Calculated properties

With r²SCAN, we obtain for Li3TaS4 (No. 215) (remark: doubtful) an electron effective mass m* of 1.86 mₑ.
Calculations on Cs2CaS2O8 (No. 166) with MACE-MPA-0 (machine-learned potential) yield a frequency of the lowest Γ-point optical mode (negative values denote imaginary frequencies) of -53.81 cm-1.
Calculations on YHfN (No. 187) with PBEsol yield an electronic density of states near the Fermi level (within about 0.2 eV) of 0.421 states/eV per atom, an arithmetic mean of the Voigt and Reuss shear moduli of 76.54 GPa, a VRH Young's modulus of 189.7 GPa, an elastic stiffness constant C11 of 268.2 GPa, an elastic stiffness constant C12 of 75.88 GPa and an elastic stiffness constant C13 of 47.16 GPa.
Calculations on CsAlC2O6 (R-3) with WC (remark: doubtful: it includes the strain energy of another functional's geometry) yield a ΔHf of -1.98 eV atom⁻¹.
Calculations on Au2MgSiO4 (No. 12) with PBEsol (remark: doubtful: the gap is so narrow that the bands may be inverted) yield an electron effective mass m* of 0.28 mₑ.
Calculations on InAl3As2Sb2 (R3m) (-3% biaxial strain in the (0001) plane) with mTASK yield a calculated lowest direct bandgap of 1.667 eV.
With PET-MAD-S 1.6 (machine-learned potential), we obtain for BaMgAlSn2 (No. 119) (+1.5% shear deformation between [001] and [100]) (remark: without LO-TO splitting) an ω_max(Γ) of 240 cm-1.
Calculations on Mo4ZnGeC2 (No. 187) with PBEsol yield a volume per atom of 13.0 A^3/atom.
With r²SCAN, we obtain for Mg2TiCd (No. 123) (remark: not the ground state) a ΔHf of 0.01 eV atom⁻¹.
With MACE-MPA-0 (machine-learned potential), we obtain for V4InZnC2 (No. 187) (remark: without LO-TO splitting) an ω_max(Γ) of 569 cm-1.
With PBEsol, we obtain for Si3Ge2Sn (No. 119) a frequency of the lowest Γ-point optical mode (negative values denote imaginary frequencies) of 60.65 cm-1.
Calculations on Sn5CdS6 (No. 12) with PBEsol yield a volume per atom of 23.2 A^3/atom.